DFT results

Formula & Space group & Functional & Result \\
\hline
CaYCuZn & F-43m, cubic & PBEsol & bulk modulus 57 GPa \\
MgCd2HgS4 & Pm, monoclinic & r2SCAN & cell volume per atom 24.8 Å3/atom \\